Within rev-vdW-DF2, a neutral Ru-on-Nb antisite defect in tetragonal TiNb2Ru6Al3 (I4/mmm) (pure-element reservoirs, 24-atom supercell) (remark: doubtful: it includes the strain energy of another functional's geometry) is found to have a defect formation enthalpy ΔH_f of 2.2 eV.
A neutral Ir vacancy (next to 8 Ir and 4 Ni) in RuIr6Ni (P4/mmm) (32-atom cell, from the pure elements) was studied in HSE06 (remark: doubtful: it includes the strain energy of another functional's geometry), where its defect formation enthalpy ΔH_f equals 3.0 eV.
Within SevenNet-l3i5 (machine-learned potential), a neutral Mo-on-Te antisite defect (site 5 of 6) in monoclinic ordered W0.25Mo0.75Se0.5Te1.5 (Cm) (pure-element reservoirs, 24-atom supercell) (remark: doubtful: it includes the strain energy of another functional's geometry) is found to have a defect formation enthalpy ΔH_f of 2.6 eV.
Within r2SCAN+rVV10, a neutral Ni-on-Cu antisite in Ni3CuAl4 (Pmmm) (32-atom cell, from the pure elements) is found to have a defect formation enthalpy ΔH_f of -0.9 eV.
Within r2SCAN+SOC, a neutral Mg-on-Bi antisite defect in rhombohedral Mg2Pd4AuBi (R-3m) (pure-element reservoirs, 32-atom supercell) is found to have a defect formation enthalpy ΔH_f of -1.2 eV.
A neutral Al-on-Cu antisite defect (next to 3 Al and 9 Cu) in trigonal Ag3Cu2Al3 (P3m1) (pure-element reservoirs, 32-atom supercell) was studied in PBEsol, where its defect formation enthalpy ΔH_f equals -0.3 eV.
A neutral Se vacancy (site 2 of 3) in a sheet of WMoSSe3 (36-atom cell, from the pure elements) was studied in PET-OMAD-S+D3(BJ) (machine-learned potential), where its defect formation enthalpy ΔH_f equals 2.8 eV.
A neutral Mo-on-Ga antisite defect in tetragonal MoGaO4 (I4_1md) (pure-element reservoirs, 36-atom supercell) was studied in PBEsol (remark: doubtful), where its defect formation enthalpy ΔH_f equals -0.1 eV.
Within HSE06, a neutral native Co interstitial in trigonal Zr3CoPtNiAl3 (P3) (pure-element reservoirs, 27-atom supercell) (remark: doubtful: it includes the strain energy of another functional's geometry) is found to have a defect formation enthalpy ΔH_f of 3.0 eV.
A neutral Ag vacancy (7-fold site) in orthorhombic Sr7Pd2Ag2 (Imm2) (pure-element reservoirs, 33-atom supercell) was studied in MACE-MPA-0 (machine-learned potential), where its defect formation enthalpy ΔH_f equals 0.6 eV.
Within r2SCAN+D3(BJ), a neutral Zr-on-Hf antisite (site 3 of 4) in Hf4ZrSSe9 (P3m1) (45-atom cell, from the pure elements) is found to have a defect formation enthalpy ΔH_f of -0.1 eV.
A neutral H interstitial in HgMnF6 (R-3) (32-atom cell, from the pure elements) was studied in MS-PBEl (remark: doubtful: it includes the strain energy of another functional's geometry), where its defect formation enthalpy ΔH_f equals -0.1 eV.
Neutral H in an interstitial position in hexagonal Ti2PBi (P6_3/mmc) (pure-element reservoirs, 32-atom supercell) was studied in r2SCAN, where its defect formation enthalpy ΔH_f equals 0.8 eV.
Neutral H in an interstitial position in orthorhombic Mo12Ir2PtAl (Pmm2) (pure-element reservoirs, 32-atom supercell) was studied in MS-PBEl (remark: doubtful: it includes the strain energy of another functional's geometry), where its defect formation enthalpy ΔH_f equals 0.5 eV.
A neutral B interstitial in Hf2Nb2CN3 (P2/m) (32-atom cell, from the pure elements) was studied in r2SCAN+SOC (remark: doubtful: it includes the strain energy of another functional's geometry), where its defect formation enthalpy ΔH_f equals 3.0 eV.
Within PBEsol, a neutral Al vacancy (site 1 of 3) in tetragonal Ti2PdAl8 (P4/mmm) (pure-element reservoirs, 44-atom supercell) (remark: doubtful) is found to have a defect formation enthalpy ΔH_f of 1.4 eV.
Within r2SCAN, a neutral Nb vacancy in hexagonal Nb2CuZn3 (P6_3/mmc) (pure-element reservoirs, 36-atom supercell) is found to have a defect formation enthalpy ΔH_f of 2.3 eV.
A neutral Au vacancy (site 2 of 4) in orthorhombic VAu6Cu (Pmmm) (pure-element reservoirs, 32-atom supercell) was studied in PET-OMat-S (machine-learned potential), where its defect formation enthalpy ΔH_f equals 0.5 eV.
Within HSE06+D3(BJ), a neutral S-on-W antisite defect (next to 4 S and 2 Se) in monoclinic ordered WS1.5Se0.5 (Pc) (pure-element reservoirs, 48-atom supercell) (remark: doubtful: it includes the strain energy of another functional's geometry) is found to have a defect formation enthalpy ΔH_f of 5.9 eV.
A neutral Li interstitial in MgPb6S7 (P-1) (28-atom cell, from the pure elements) was studied in HSE06 (remark: doubtful: it includes the strain energy of another functional's geometry), where its defect formation enthalpy ΔH_f equals 0.0 eV.
Within LDA, a neutral Ga vacancy (next to 2 As, 1 P and 1 Sb) in monoclinic ordered GaP0.5As0.25Sb0.25 (Pm) (pure-element reservoirs, 32-atom supercell) (remark: doubtful) is found to have a defect formation enthalpy ΔH_f of 2.1 eV.
Within LDA, a neutral Si vacancy in hexagonal YPd2Si (P6_3/mmc) (pure-element reservoirs, 32-atom supercell) (remark: doubtful: it includes the strain energy of another functional's geometry) is found to have a defect formation enthalpy ΔH_f of 2.8 eV.
Within r2SCAN+SOC, a neutral Ba vacancy (13-fold site) in triclinic Ba5Bi2P (P-1) (pure-element reservoirs, 32-atom supercell) (remark: doubtful: it includes the strain energy of another functional's geometry) is found to have a defect formation enthalpy ΔH_f of 0.5 eV.
A neutral native Pt interstitial in trigonal Pt2PdF9 (P321) (pure-element reservoirs, 36-atom supercell) was studied in PBEsol (remark: doubtful: a missing or small moment may come from starting with too little spin, or none), where its defect formation enthalpy ΔH_f equals 2.0 eV.